Simulation summary

Formula	Space group	Case	Functional	Result
IrCuAl4	I422	substitutional cadmium on the aluminum site, 1 out of 16	DFT-r2SCAN	lattice constant a 6.047 Å; lattice constant c 5.007 Å; mean distance from the doped site to its 15 nearest neighbours 3.020 Å; change in volume per atom 1.690 %
LiC6	Cmmm	substitutional nitrogen on the carbon site, 1 out of 24	DFT-PBE	lattice constant a 4.316 Å; lattice constant b 7.476 Å; lattice constant c 3.771 Å; mean distance from the doped site to its 3 nearest neighbours 1.437 Å; change in volume per atom 0.159 %